We ran GGA-PBEsol on LaPdAs(10-13) surface [P63/mmc, No. 194] and found that its surface energy is 1.14 J/m². We ran r²SCAN on Ni in an interstitial position (Ni_i) in TaW [Fd-3m, No. 227] (remark: sensitive to the k-mesh) and found that its binding energy of one added Ni atom is -5.03 eV. We ran r²SCAN+rVV10 on Cu2GeTe2Se [Cmc21, No. 36] and found that its bulk modulus is 61 GPa. When PdSnS [P213] is calculated with r²SCAN, the density is 7.26 g/cm³, the energy above competing phases is -28 meV/atom and the cohesive energy is 3.98 eV/atom. When TbAuAl2 [Cmcm, No. 63] is calculated with r²SCAN, the formation energy is -0.74 eV per atom. We ran HSE06 with spin-orbit coupling where it matters, at 300 K on ZnGaPS [R3m, No. 160] and found that its density-of-states mass of the holes in HSE06 is 0.63 mₑ. When Hf2TaSi2(111) surface [P4/mbm, No. 127] is calculated with r²SCAN, the surface energy is 2.46 J/m². We ran HSE on MgAs2O6 [P-31m, No. 162] and found that its formation energy is -1.66 eV per atom.